First-principles data

DFT (r2SCAN) predicts that Hf2GeTiO8 [Cmm2] (remark: without LO-TO splitting) has a highest zone-center phonon frequency of 817 cm-1.